DFT results

| crystal | space group | method | net magnetic moment μ [μB per atom] |
|---|---|---|---|
| CaCu4Au | Cmmm | r2SCAN | 0.00 |